cubic ZrFe4Al intermetallic [F-43m] was studied in DFT (r2SCAN), where its magnetic moment per atom equals 1.2 μ_B/atom.

Within r2SCAN+rVV10, monoclinic sodium thallium silver oxide (Na3TlAg2O6) [C2/m] is found to have a magnetic moment per atom of 0.0 μ_B/atom.

orthorhombic Br2CdO2Pb2 [Cmc21] was studied in r2SCAN+rVV10, where its magnetic moment per atom equals 0.0 μ_B/atom.

PdVO4 [I41md] was studied in r2SCAN+rVV10, where its magnetic moment per atom equals 0.0 μ_B/atom.

Within DFT (r2SCAN), orthorhombic potassium oxide (KO3) [Cmcm] (remark: the magnetic order is undecided) is found to have a magnetic moment per atom of 0.0 μ_B/atom.

monoclinic lithium copper iron oxide (Li7CuFe2O10) [C2] was studied in r2SCAN+U, where its magnetic moment per atom equals 0.0 μ_B/atom.

Within r2SCAN+U, tetragonal barium magnesium oxide (Ba4MgO5) [I4/m] is found to have a magnetic moment per atom of 0.0 μ_B/atom.

Within r2SCAN+U, orthorhombic HMnNiO3 [Cmc21] is found to have a magnetic moment per atom of 0.0 μ_B/atom.

orthorhombic Br5Cs2HV2 [Amm2] was studied in r2SCAN+U, where its magnetic moment per atom equals 0.0 μ_B/atom.

rhombohedral BO3Y [R-3c] was studied in r2SCAN+U, where its magnetic moment per atom equals 0.0 μ_B/atom.

monoclinic mercury palladium sulfide (HgPdS2) [P21/c] was studied in r2SCAN+rVV10, where its magnetic moment per atom equals 0.0 μ_B/atom.

Within r2SCANh, tetragonal zinc beryllium oxide (ZnBe4O5) [I-4] is found to have a magnetic moment per atom of 0.0 μ_B/atom.

CsVI3 [P63/mmc] was studied in DFT-PBE, where its magnetic moment per atom equals 0.0 μ_B/atom.

monoclinic Br3GaSe6 [C2/m] was studied in r2SCAN+D4, where its magnetic moment per atom equals 0.0 μ_B/atom.

Within DFT (r2SCAN), orthorhombic yttrium cobalt silicide (Y3Co2Si3) [Cmcm] is found to have a magnetic moment per atom of 0.0 μ_B/atom.

monoclinic tantalum cobalt boride (Ta3Co2B4) [C2/m] was studied in DFT-PBE, where its magnetic moment per atom equals 0.0 μ_B/atom.

tetragonal gadolinium palladium nitride (Gd2PdN2) [I4/mmm] was studied in DFT-PBE, where its magnetic moment per atom equals 0.0 μ_B/atom.

monoclinic thorium molybdenum silicide (Th2Mo3Si4) [P21/c] was studied in DFT (r2SCAN), where its magnetic moment per atom equals 0.0 μ_B/atom.

Na2TiCl6 [R-3] was studied in r2SCAN+rVV10, where its magnetic moment per atom equals 0.0 μ_B/atom.

La2MgAs2I2 [R-3m] was studied in DFT-PBE, where its magnetic moment per atom equals 0.0 μ_B/atom.

ZrNF [P3m1] was studied in rev-vdW-DF2, where its magnetic moment per atom equals 0.0 μ_B/atom.

CdCl2-type Cl2Co [R-3m] was studied in r2SCAN+rVV10, where its magnetic moment per atom equals 0.0 μ_B/atom.

cubic radium bismuth tantalum oxide (Ra2BiTaO6) [Fm-3m] was studied in hybrid DFT (HSE06), where its magnetic moment per atom equals 0.0 μ_B/atom.

Within DFT (r2SCAN), Na6Cu9(PO4)8 [P-1] (remark: the magnetic order is undecided) is found to have a magnetic moment per atom of 0.0 μ_B/atom.